We ran HSE06 on B on Si's site next to interstitial C in diamond cubic Si [Fd-3m] (charge 0, spin 1/2, about C2v symmetry, nucleus: Si with 1 C at 1.87 Å and 3 Si at 2.34 to 2.44 Å, 1.87 Å from the atom with the most spin, mean of 2 alike) (remark: the isotropic part lacks core polarization) and found that its ²⁹Si isotropic hyperfine coupling constant is 28.8 MHz and its axial spin-dipolar term b of the ²⁹Si A-tensor (A∥ = a_iso + 2b) is 0.66 MHz.

When a defect pair of a B atom occupying a C lattice site and a F interstitial defect in 4H-carborundum (4H polytype, charge +1, spin 1/2, on the quasi-cubic site of C, about Cs symmetry, nucleus: Si with 3 C at 1.87 to 1.90 Å and 1 B at 1.92 Å, 1.92 Å from the atom with the most spin, mean of 2 alike) is calculated with PBEsol on HSE06 geometries (remark: the isotropic part lacks core polarization), the ²⁹Si isotropic hyperfine coupling constant is 8.72 MHz and the axial spin-dipolar term b of the ²⁹Si A-tensor (A∥ = a_iso + 2b) is -2.77 MHz.

We ran r²SCAN on HSE06 geometries on an As atom occupying a Si lattice site in alpha-quartz silicon(IV) oxide [P3221, trigonal] (charge 0, spin 1/2, about C2 symmetry, nucleus: Si with 4 O at 1.61 to 1.63 Å, 3.13 Å from the atom with the most spin, mean of 2 alike) (remark: this charge is never the stable one; the isotropic part lacks core polarization) and found that its ²⁹Si isotropic hyperfine coupling constant is 0.53 MHz and its axial spin-dipolar term b of the ²⁹Si A-tensor (A∥ = a_iso + 2b) is 0.28 MHz.

When B on Si's site next to a vacancy of N in β-Si3N4 [P63/m] (charge +1, spin 1/2, on the N site with 3 Si at a mean 1.73 Å, about Cs symmetry, nucleus: Si with 3 N at 1.69 to 1.70 Å, with the most spin, mean of 2 alike) is calculated with PBEsol on HSE06 geometries (remark: this charge is never the stable one; the isotropic part lacks core polarization), the ²⁹Si isotropic hyperfine coupling constant is -226 MHz and the axial spin-dipolar term b of the ²⁹Si A-tensor (A∥ = a_iso + 2b) is -23.1 MHz.